DFT results

According to r2SCAN+rVV10, Mg3Te2Se (Imm2) has an enthalpy of formation of -1.16 eV/atom. At the DFT (r2SCAN) level, Sc2MoAs2S2 (R3m) shows a shear elastic modulus of 20 GPa and a Young's modulus E of 51 GPa. At the r2SCAN+rVV10 level, LiDy4Al2TaO12 (P-1) shows a crystal density of 8.32 g cm⁻³ and a ΔE vs. competing phases of 49 meV per atom. At the DFT (r2SCAN) level, Zn3CrN4 (zinc chromium nitride) (Pmn2_1) shows a shear elastic modulus of 69 GPa and a Young's modulus E of 182 GPa. According to DFT (r2SCAN), AlGeO3 (P-31m) has a bulk modulus B0 of 146 GPa. At the DFT (r2SCAN) level, ScZr3N4 (scandium zirconium nitride) (Pm-3m) shows a ρph(300 K) along the best-conducting direction (r2SCAN) of 12.72 uOhm cm, a r2SCAN electrical resistivity anisotropy ratio (max/min) of 1.00, a r2SCAN electron-phonon resistivity at 77 K in the Ziman approximation of 0.96 uOhm cm, a temperature coefficient of the phonon-limited resistivity at 300 K in r2SCAN of 0.446 % per K, a τ_Drude (300 K, r2SCAN) of 6.5 fs and an intraband plasma energy at the r2SCAN level of 7.72 eV. At the r2SCAN+rVV10 level, In2S3 (R-3c) shows an enthalpy of formation of -0.76 eV/atom. As measured, In2S3 (SOL-A) has a formation enthalpy of -85 kcal/mol, or -0.737 eV/atom (298 K). According to DFT (r2SCAN), Ca2Zr7O16 (calcium zirconium oxide) (R-3) has a crystal density of 5.21 g cm⁻³, a ΔE vs. competing phases of -4 meV per atom and an energy of cohesion of 7.26 eV/atom. At the hybrid DFT (HSE06) level, Zn4InO5(NO3) (P2_1) (carriers: electrons) shows a minimum eigenvalue of the electron effective mass tensor at the HSE06 level of 0.37 m_e, a me* (HSE06, heaviest direction) of 19.48 m_e, an electron density-of-states effective mass (HSE06) of 0.77 m_e, an assured electron density-of-states effective mass (HSE06) of 0.77 m_e, an electron complexity factor (HSE06) of 1.7 and an assured Nv*K* for electrons (HSE06) of 1.7. According to r2SCAN+rVV10, Ba3AsN (Pnma) has a bulk modulus B0 of 42 GPa. According to DFT-PBEsol, PbThTeO6 (P2_12_12_1) has a volume per atom of 14.8 Å³ per atom. According to hybrid DFT (HSE06), Na7Ge3Se7 (P-1) has a calculated E_gap of 1.82 eV. According to DFT (r2SCAN), MgCdB24C4 (Imm2) has an enthalpy of formation of -0.10 eV/atom. At the r2SCAN+rVV10 level, Hg3CdAu8O16 (mercury cadmium gold oxide) (P-4) shows a volume per atom of 12.9 Å³ per atom. At the DFT (r2SCAN) level, a (20-21)-oriented surface of AgScO2 (silver scandium oxide) (P6_3/mmc) (remark: may be polar) shows a specific surface energy of 1.12 J m⁻². According to hybrid DFT (HSE06), ordered Hf1.5Zr1.5N4 (Pmmn) has a volume per atom of 12.0 Å³ per atom.